Crystal	Space group	Case	Functional	Remark	Result
amorphous phase of InGaZnO4 (270 K/ps quench)	-	12 O atoms (those within 4 Å of the defect) at interstitial H (charge -1; as H on metal; nearest metals In at 1.8 Å, In at 1.9 Å, In at 2.6 Å, Zn at 3.2 Å and In at 3.6 Å)	r2SCAN	not checked against measurements; a learned potential made the glass; usually not the lowest form at this charge; without the cell's charged background, about 0.2 eV higher per unit of positive charge	site-averaged initial-state O 1s CLBE shift relative to the same sites without the defect -0.06 eV
amorphous HfO2 with 6.7 OH per nm²	-	bis(ethylcyclopentadienyl)ruthenium adsorbed on a full inhibitor layer of (dimethylamino)trimethylsilane (bound by SiMe3(NMe2) + H* → SiC3H9* + C2H7N; 2.5 per nm²), less one molecule per cell,, 1.19 nm² cell	rev-vdW-DF2//r2SCAN+rVV10	not checked against measurements; one patch of a glass that a learned potential made	molecular E_ads, negative for exothermic adsorption -0.91 eV
RhH2Cl → RhHCl + H (gas phase)	-	-	B2GP-PLYP-D3(BJ)//ωB97X-D3(BJ)	not checked against measurements; a species has a lower, rearranged form	bond dissociation energy (BDE) at 0 K 2.72 eV
the reaction Si2H6* → 2 SiH3* on Si-terminated C49-TiSi2(021) (axes a < c < b)	-	-	rev-vdW-DF2	this method missed its lab check; the path may rise further; only an estimate, as no saddle converged; further bonds break past the saddle	reaction barrier measured from the adsorbed reactant 0.16 eV; transition-state energy relative to the gas-phase reactant -0.21 eV
Mg-doped wurtzite ZnO with Mg on 16.7% of cation sites	-	(0001) film at -2% biaxial strain, one quasi-random Zn40Mg8O48 cell, uniform polarization reversal through the layered hexagonal structure	r2SCAN	-	spontaneous polarization Ps (half the switched charge along c) 92.3 μC/cm2
isolated neutral He–Ru atom pair	-	lowest electronic state found, spin-unrestricted	scalar-relativistic r2SCAN	-	⟨S²⟩(R = 1.3 Å) 2.00; ⟨S²⟩(R = 1.4 Å) 2.00; ⟨S²⟩(R = 1.5 Å) 2.00; ⟨S²⟩(R = 1.6 Å) 2.00; ⟨S²⟩(R = 1.8 Å) 6.01; ⟨S²⟩(R = 2 Å) 6.00
Ir	Fm-3m	(11 -1 1) surface, unreconstructed, vicinal to (100)	PBEsol	not checked against measurements	surface energy γ 3.37 J m-2
the reaction SiBr2CH3* → SiBrCH3* + Br* on Si-terminated TaSi2(10-12)	-	-	rev-vdW-DF2	this method missed its lab check	reaction barrier measured from the adsorbed reactant 0.04 eV
aqueous cleavage of the Ge-O bond of Ge(GeH3)3-OH (a cluster model of germanium) by HF2⁻	-	3 further explicit waters, etchant at 1 mol/L, associative path	PBE0-D3(BJ)/SMD//B3LYP-D4	this method missed its lab check	overall free-energy barrier ΔG‡ (25 °C, largest climb from the reactants or any earlier minimum) 58.0 kJ mol⁻¹; log10 k (Eyring, per bond, k in s⁻¹, 25 °C, 1 M etchant) 2.6
tetragonal (P42/nmc) HfO2 with Ca on 3.12% of the cation sites and compensating vacancies on 1.56% of the O sites	-	clamped to the polar phase's (111) plane at +2% biaxial strain, in its own lowest orientation, one quasi-random Hf31CaO63 cell	r2SCAN+rVV10	the tetragonal cell is distorted, and is tetragonal only on average	CN_eff(Ca) 6.4; average bond length of Ca 2.334 angstrom; CN_eff(Hf) 6.5; average bond length of Hf 2.129 angstrom; CN_eff(O) 3.3; average bond length of O 2.133 angstrom
gaseous TeH(NCO)	-	name: hydrido(isocyanato)tellurium	binary-encounter-Bethe (BEB) theory on Hartree-Fock orbitals with an ωB97M-V threshold	not checked against measurements	peak electron-impact total ionization cross section (TICS) 8.98 Å²; electron impact energy at maximum σ_ion 73 eV
dehydrated amorphous SiO2 with strained, exposed Si sites and 1.4 free OH/nm²	-	C atom (in C3H6O; bonded to 3 H and C; 0.3 Å above the adsorbate-free surface's top heavy atom) of reacted acetone (inserted into a surface Si-O bond), coverage 0.69 per nm²	PBEsol ΔSCF on r2SCAN+rVV10 geometries	its lab check passed, but had no case like this; one small patch, and a learned potential made the glass; the surface is metastable, as it has a lower form; other products may be lower	BE(C 1s) relative to E_vac of the surface prior to adsorption (single-line experimental calibration) 290.15 eV
Cl at the coincidence interface of Ir(111) with two sheets of graphene	-	most stable site, one solute atom per 0.83 nm², matched at 13:16 surface cells, rotated by 13.9°, graphene strained by -0.5% and -0.5%	r2SCAN+rVV10	an idealized interface, with no sites tried inside the graphene	smallest Cl-Ir spacing around the Cl solute 2.28 angstrom; smallest Cl-C spacing around the Cl solute 2.64 angstrom; Q_Bader(Cl solute) -0.35 e; Hirshfeld-partitioned magnetic moment of solute Cl 0.00 μ_B; Voronoi cell volume of the Cl solute 16.6 Å³
SiMe2(NMe2)2 adsorbed on 4H-SiC(0001), with one OH on each top Si atom	-	coverage 1.02 per nm², intact	r2SCAN+rVV10	an idealized termination	shortest O-H···N hydrogen bond length, from surface H to acceptor N 1.97 angstrom; largest change in silicon-nitrogen bond length on adsorption 0.043 angstrom; largest change in carbon-nitrogen bond length on adsorption 0.017 angstrom; largest change in silicon-carbon bond length on adsorption -0.012 angstrom
reaction H2* → 2 H* on Ru(0001) precovered with 1.9 PhEt per nm²	-	1.59 nm² cell, PhEt: ethylbenzene	RPBE//rev-vdW-DF2	-	reverse reaction barrier with respect to separately adsorbed products 1.27 eV; transition-state energy relative to the gas-phase reactant 0.18 eV
isolated Ag(ads) at step B (triangular microfacet) of Cu(111)	-	-	r2SCAN+rVV10	-	shortest distance to an Cu atom at the bottom of the step 2.60 angstrom; atoms-in-molecules (Bader) charge at the step foot -0.03 e; size of the Hirshfeld local spin moment at the step foot 0.00 μ_B
gas-phase DEA reaction SiF(OH) + e⁻ → Si(OH)⁻ + F	-	-	CCSD(T)//ωB97X-D3(BJ)	not checked against measurements	0 K thermochemical limit for the reaction 6.12 eV
amorphous mixed oxide of indium, gallium and zinc in the atomic proportions 1:3:2	-	Zn atom (bonded to 4 O; to 5 O without the defect; 2.26 Å from the defect) at an O vacancy holding one H (charge +1; as H on metal; the missing O was bonded to 1 Ga and 3 Zn; nearest metals Ga at 1.7 Å, Zn at 2.1 Å, Zn at 2.1 Å, Zn at 2.3 Å and Ga at 3.0 Å)	HSE06 on r2SCAN geometries	such values missed their lab check; a learned potential made the glass	⁶⁷Zn quadrupole coupling constant (C_Q) -37.4 MHz
a 5-layer stack of GaS in AbbA BccB AbbA BccB AbbA stacking	-	sites lettered from the bottom, anions in capitals	LDA	not checked against measurements	lattice constant (fixed at the monolayer value) 3.532 angstrom; potential step ΔV (upper minus lower vacuum) 0.0 mV; 2D polarization Pz (+z upward, normal to the layers) 0.000 pC/m
bare wurtzite ZnO(10-10)	-	Cl atom (in ClMoO2; bonded to Mo, and to Zn of the surface) of the adsorbed product of the step MoO2Cl2 → MoO2Cl* + Cl*, coverage 0.75 per nm²	r2SCAN ΔSCF on r2SCAN+rVV10 geometries	its lab check passed, but had no case like this; the product may have lower forms	BE(Cl 2p3/2) relative to E_vac of the surface prior to adsorption (single-line experimental calibration) 204.31 eV
the gas-phase ion-pair formation e⁻ + RuMeCl3 → RuCl3⁻ + CH3⁺ + e⁻	-	-	ωB97M-V//ωB97X-D3(BJ)	not checked against measurements; a ground state's spin is unsure	0 K thermochemical limit for the reaction 7.92 eV
LaScO3 with the perovskite structure	-	(001) film at +2% biaxial strain, space group P21/m, pseudocubic axes a ≤ b	LDA	the same calculation in r2SCAN+rVV10 missed its lab check; r2SCAN+rVV10 missed a lab check of how strain shifts anatase's soft mode	soft-mode wavenumber along a 151 cm^-1; frequency of the soft mode polarized along b 128 cm^-1; soft-mode frequency (E ∥ c) 151 cm^-1; fraction of the a-axis ionic permittivity due to the soft mode 0.38; fractional soft-mode contribution to ε_ion along b 0.57; c-axis soft-mode contribution normalized to the c-axis ionic dielectric constant 0.23
aqueous-phase [In(C7H5O3)(OH)(H2O)4]+	-	octahedral, singlet, ligand bound by 1 carboxyl O, protonated at phenolic O; ligand, in any protonation state: salicylate	B3LYP-D4/C-PCM with no outer waters	-	maximum harmonic frequency ω_max 3810 cm^-1
the gas-phase reaction [AlCl2(SH)]2 → 2 AlCl2(SH)	-	-	r2SCAN-D4//PBE0-D3(BJ)	not checked against measurements	heat of dissociation at 298 K 170.9 kJ mol⁻¹